First-principles data

- InGaZnO4 in a low-density amorphous state at 5.24 g/cm³, O atom (bonded to 2 In and 1 Ga at 1.84 to 2.14 Å), non-defective cell, melt-quench realization 1: r2SCAN (remark: such values missed their lab check; a learned potential made the glass; the sign means little, as η is near 1) quadrupole coupling C_Q of ¹⁷O 4.53 MHz, field-gradient asymmetry η 0.90
- amorphous In-Ga-Zn oxide (In:Ga:Zn = 4:1:1), O atom (bonded to 3 In; 2.46 Å from the defect) at an O vacancy holding two H (charge +2; as one H on metal and a hydroxyl; the missing O was bonded to 4 In; nearest metals In at 2.1 Å, In at 2.2 Å, In at 2.3 Å, In at 2.7 Å and In at 3.6 Å): HSE06 on r2SCAN geometries (remark: such values missed their lab check; a learned potential made the glass; includes a lasting rearrangement of the glass) quadrupole coupling C_Q of ¹⁷O 5.78 MHz
- a-Ga-Zn-O (cation ratio Ga:Zn = 1:1), O atom (bonded to 4 Zn at 1.90 to 2.01 Å), non-defective cell, melt-quench realization 1: HSE06 on r2SCAN geometries (remark: such values missed their lab check; a learned potential made the glass) quadrupole coupling C_Q of ¹⁷O -1.45 MHz
- a-Ga-Zn-O (cation ratio Ga:Zn = 5:1), O atom (bonded to 2 Ga and 1 Zn; to 2 Ga and 2 Zn without the defect; 2.52 Å from the defect) at interstitial H (charge +1; as a hydroxyl; nearest metals Ga at 2.5 Å, Ga at 2.5 Å, Zn at 2.5 Å, Zn at 2.5 Å and Ga at 2.6 Å): r2SCAN (remark: such values missed their lab check; a learned potential made the glass; includes a lasting rearrangement of the glass) quadrupole coupling C_Q of ¹⁷O 5.28 MHz, field-gradient asymmetry η 0.25
- amorphous oxide with a metal composition of In:Ga:Zn = 1:3:2, O atom (bonded to 3 Ga and 1 Zn; 2.87 Å from the defect) at an O vacancy (charge 0; the missing O was bonded to 1 In, 1 Ga and 1 Zn; nearest metals Ga at 1.4 Å, Zn at 1.6 Å, In at 2.4 Å, Ga at 3.1 Å and In at 3.4 Å): r2SCAN (remark: such values missed their lab check; a learned potential made the glass) quadrupole coupling C_Q of ¹⁷O 3.77 MHz, field-gradient asymmetry η 0.27
- amorphous Ga-Zn oxide (Ga:Zn = 1:2), O atom (bonded to 2 Ga and 2 Zn; 3.36 Å from the defect) at an O vacancy (charge +2; the missing O was bonded to 2 Ga and 2 Zn; nearest metals Zn at 1.6 Å, Zn at 2.1 Å, Ga at 2.4 Å, Ga at 2.9 Å and Zn at 3.1 Å): HSE06 on r2SCAN geometries (remark: such values missed their lab check; a learned potential made the glass; includes a lasting rearrangement of the glass) quadrupole coupling C_Q of ¹⁷O -2.66 MHz
- amorphous In-Ga-Zn oxide (In:Ga:Zn = 2:2:1), O atom (bonded to 1 In and 2 Ga; 2.86 Å from the defect) at interstitial H (charge +1; as a hydroxyl; nearest metals Ga at 2.3 Å, Ga at 2.5 Å, Ga at 2.5 Å, In at 2.6 Å and Zn at 3.0 Å): LAK on r2SCAN geometries (remark: such values missed their lab check; a learned potential made the glass) quadrupole coupling C_Q of ¹⁷O 4.88 MHz
- amorphous oxide with a metal composition of In:Ga:Zn = 5:1:3, O atom (bonded to 2 In and 2 Zn; 2.98 Å from the defect) at an O vacancy (charge 0; the missing O was bonded to 1 Ga and 2 Zn; nearest metals Ga at 1.6 Å, Zn at 1.7 Å, Zn at 1.8 Å, In at 3.0 Å and Ga at 3.4 Å): r2SCAN (remark: such values missed their lab check; a learned potential made the glass) quadrupole coupling C_Q of ¹⁷O 2.49 MHz, field-gradient asymmetry η 0.62
- amorphous oxide with a metal composition of In:Ga:Zn = 5:1:6, O atom (bonded to 2 In and 1 Zn; 3.68 Å from the defect) at an O vacancy holding two H (charge +2; as one H on metal and a hydroxyl; the missing O was bonded to 2 In and 1 Ga; nearest metals Ga at 1.7 Å, In at 2.1 Å, Zn at 3.2 Å, In at 3.3 Å and Zn at 3.4 Å): HSE06 on r2SCAN geometries (remark: such values missed their lab check; a learned potential made the glass) quadrupole coupling C_Q of ¹⁷O 4.80 MHz
- a-In-Zn-O (cation ratio In:Zn = 1:2), O atom (bonded to 2 In and 1 Zn; to 3 In and 1 Zn without the defect; 3.18 Å from the defect) at an O vacancy holding one H (charge +1; as H on metal; the missing O was bonded to 3 In and 1 Zn; nearest metals Zn at 2.1 Å, In at 2.1 Å, In at 2.6 Å, In at 3.1 Å and In at 3.2 Å): r2SCAN (remark: such values missed their lab check; a learned potential made the glass) quadrupole coupling C_Q of ¹⁷O 4.42 MHz, field-gradient asymmetry η 0.06
- a-In-Ga-O (cation ratio In:Ga = 3:1), O atom (bonded to 3 In and 1 Ga; 2.48 Å from the defect) at interstitial H (charge -1; as H on metal; nearest metals In at 1.8 Å, In at 1.9 Å, Ga at 2.8 Å, Ga at 3.2 Å and In at 3.5 Å): HSE06 on r2SCAN geometries (remark: such values missed their lab check; a learned potential made the glass; usually not the lowest form at this charge) quadrupole coupling C_Q of ¹⁷O 2.48 MHz
- amorphous oxide with a metal composition of In:Ga:Zn = 2:1:1, O atom (bonded to 2 In and 1 Ga; 3.50 Å from the defect) at an O vacancy (charge +2; the missing O was bonded to 2 In and 1 Zn; nearest metals In at 2.2 Å, Zn at 2.4 Å, In at 2.4 Å, In at 3.1 Å and Zn at 3.2 Å): HSE06 on r2SCAN geometries (remark: such values missed their lab check; a learned potential made the glass) quadrupole coupling C_Q of ¹⁷O 6.05 MHz
- amorphous oxide with a metal composition of In:Ga:Zn = 1:2:1, O atom (bonded to 2 Ga and 1 Zn at 1.82 to 1.99 Å), non-defective cell, melt-quench realization 4: LAK on r2SCAN geometries (remark: such values missed their lab check; a learned potential made the glass) quadrupole coupling C_Q of ¹⁷O 4.35 MHz
- amorphous oxide with a metal composition of In:Ga:Zn = 3:1:2, O atom (bonded to 1 In, 1 Ga and 2 Zn; 2.78 Å from the defect) at an O vacancy (charge 0; the missing O was bonded to 1 In and 3 Zn; nearest metals In at 1.7 Å, Zn at 2.0 Å, Zn at 2.3 Å, Zn at 2.5 Å and Zn at 3.4 Å): r2SCAN (remark: such values missed their lab check; a learned potential made the glass; it may ionize in a larger cell) quadrupole coupling C_Q of ¹⁷O 2.76 MHz, field-gradient asymmetry η 0.30
- amorphous oxide with a metal composition of In:Ga:Zn = 3:1:1, O atom (bonded to 3 In and 1 Zn; 3.89 Å from the defect) at interstitial H (charge -1; as H on metal; nearest metals In at 1.8 Å, In at 2.2 Å, Ga at 2.6 Å, In at 2.8 Å and In at 3.4 Å): HSE06 on r2SCAN geometries (remark: such values missed their lab check; a learned potential made the glass; usually not the lowest form at this charge; includes a lasting rearrangement of the glass) quadrupole coupling C_Q of ¹⁷O 3.74 MHz
- amorphous oxide with a metal composition of In:Ga:Zn = 1:3:6, O atom (bonded to 1 Ga and 3 Zn; to 4 Zn without the defect; 2.93 Å from the defect) at an O vacancy (charge 0; the missing O was bonded to 2 Ga and 1 Zn; nearest metals Ga at 1.3 Å, Ga at 1.3 Å, Zn at 3.0 Å, Zn at 3.0 Å and Zn at 3.5 Å): LAK on r2SCAN geometries (remark: such values missed their lab check; a learned potential made the glass; includes a lasting rearrangement of the glass) quadrupole coupling C_Q of ¹⁷O -2.90 MHz
- amorphous In-Ga-Zn oxide (In:Ga:Zn = 2:1:3), O atom (bonded to 2 In, 1 Ga and 1 Zn; 3.47 Å from the defect) at an O vacancy holding two H (charge +2; as one H on metal and a hydroxyl; the missing O was bonded to 1 In and 3 Zn; nearest metals Zn at 1.7 Å, Zn at 2.2 Å, Zn at 2.2 Å, In at 2.5 Å and Zn at 3.0 Å): LAK on r2SCAN geometries (remark: such values missed their lab check; a learned potential made the glass) quadrupole coupling C_Q of ¹⁷O -2.60 MHz
- amorphous In-Ga oxide (In:Ga = 1:2), O atom (neighbours Ga at 1.81 Å (which has 4 O), Ga at 1.89 Å (6 O), In at 2.03 Å (5 O); 2.52 Å from the defect) at an O vacancy (charge 0; the missing O was bonded to 2 In and 2 Ga; nearest metals Ga at 1.8 Å, In at 1.8 Å, Ga at 2.2 Å, In at 2.8 Å and Ga at 3.5 Å): r2SCAN (remark: such values missed their lab check; a learned potential made the glass; includes a lasting rearrangement of the glass) quadrupole coupling C_Q of ¹⁷O 5.27 MHz, field-gradient asymmetry η 0.10
- amorphous oxide with a metal composition of In:Ga:Zn = 2:1:2, O atom (bonded to 2 In, 1 Ga and 1 Zn; 2.44 Å from the defect) at an O vacancy (charge 0; the missing O was bonded to 2 Ga and 1 Zn; nearest metals Ga at 1.4 Å, Ga at 1.7 Å, Zn at 2.0 Å, Zn at 3.0 Å and In at 3.2 Å): LAK on r2SCAN geometries (remark: such values missed their lab check; a learned potential made the glass) quadrupole coupling C_Q of ¹⁷O -3.65 MHz
- amorphous oxide with a metal composition of In:Ga:Zn = 4:2:3, O atom (bonded to 1 In, 1 Ga and 1 Zn; 3.57 Å from the defect) at interstitial H (charge -1; as a hydroxyl; nearest metals Ga at 2.3 Å, Zn at 2.5 Å, Zn at 2.5 Å, Zn at 2.5 Å and Ga at 2.6 Å): r2SCAN (remark: such values missed their lab check; a learned potential made the glass; it may ionize in a larger cell; metals trap two of the electrons, and in HSE06 such forms are almost never as stable as charge +1) quadrupole coupling C_Q of ¹⁷O 5.70 MHz, field-gradient asymmetry η 0.43
- a-In-Zn-O (cation ratio In:Zn = 1:3), O atom (bonded to 1 In and 3 Zn; 3.16 Å from the defect) at an O vacancy holding one H (charge -1; as H on metal; the missing O was bonded to 1 In and 3 Zn; nearest metals Zn at 1.5 Å, Zn at 1.7 Å, Zn at 1.8 Å, Zn at 2.6 Å and Zn at 2.9 Å): r2SCAN (remark: such values missed their lab check; a learned potential made the glass; metals trap two of the electrons, and in HSE06 such forms are almost never as stable as charge +1) quadrupole coupling C_Q of ¹⁷O -0.96 MHz, field-gradient asymmetry η 0.26
- a-In-Zn-O (cation ratio In:Zn = 1:5), O atom (bonded to 3 In and 2 Zn; to 2 In and 2 Zn without the defect; 2.45 Å from the defect) at interstitial H (charge -1; as H on metal; nearest metals Zn at 1.7 Å, Zn at 1.9 Å, In at 2.5 Å, Zn at 2.6 Å and Zn at 2.7 Å): HSE06 on r2SCAN geometries (remark: such values missed their lab check; a learned potential made the glass; usually not the lowest form at this charge; the sign means little, as η is near 1) quadrupole coupling C_Q of ¹⁷O 2.58 MHz
- Ga2O3 (amorphous), O atom (bonded to 3 Ga; 3.11 Å from the defect) at an O vacancy (charge 0; the missing O was bonded to 3 Ga; nearest metals Ga at 1.1 Å, Ga at 1.7 Å, Ga at 2.6 Å, Ga at 3.1 Å and Ga at 3.5 Å): HSE06 on r2SCAN geometries (remark: such values missed their lab check; a learned potential made the glass; the sign means little, as η is near 1) quadrupole coupling C_Q of ¹⁷O 6.15 MHz
- a-In-Zn-O (cation ratio In:Zn = 2:1), O atom (bonded to 3 In and 1 Zn; 2.86 Å from the defect) at interstitial H (charge -1; as H on metal; nearest metals Zn at 1.6 Å, Zn at 1.7 Å, In at 3.0 Å, Zn at 3.3 Å and In at 3.4 Å): r2SCAN (remark: such values missed their lab check; a learned potential made the glass; usually not the lowest form at this charge) quadrupole coupling C_Q of ¹⁷O -1.21 MHz, field-gradient asymmetry η 0.75